First-principles data

Calculations on a surface Co atom (bonded to 9 Co, and to I of the adsorbate; 0.1 Å above the adsorbate-free surface's top heavy atom; one of 2 alike) beside intact adsorbed EtI on adsorbate-free Co(0001) (coverage 1.19 per nm²) with RPBE ΔSCF on r2SCAN+rVV10 geometries (remark: its lab check passed, but had no case like this; its calibration, in a metal, may not carry over; at best metastable, as a reacted form is lower; about the mean of a spin-split line) yield an E_B(Co 2p3/2) (E_F = 0, calibrated to one experimental line) of 778.12 eV.